Simulation summary

| Crystal | Symmetry | Functional | Mean distance from the Sb site to its 12 nearest neighbours [Å] |
|---|---|---|---|
| AgIn2Sb | Cm | PBEsol | 3.343 |